Calculated properties

Pt2S2SeTe (space group P21/m) by DFT-PBEsol => lattice parameter b 3.739 Å, lattice constant c 12.90 Å, D$_{calc}$ 9.076 g cm⁻³, mean nearest-neighbour distance 2.453 Å, lattice angle β of the conventional cell 91.03 °
Hf2TiS4Se2 (space group Cm) by HSE06+D3(BJ) => calculated smallest direct gap 1.012 eV
Cu$_{2}$AuGeTe$_{4}$ (space group I$\bar{4}$2m, tetragonal), ε$_{biax}$ = +3% in the (001) plane, all other strains zero by DFT-PBEsol => DOS within ~0.2 eV of E$_{F}$ 0.487 states/eV per atom, total energy per atom referenced to zero strain 17.83 meV atom⁻¹, average in-plane stress (tensile positive) 3.366 GPa
AlIn$_{3}$O (space group Pm$\bar{3}$m, cubic) by MACE-MPA-0 (machine-learned potential) => ΔE$_{f}$ -0.24 eV/atom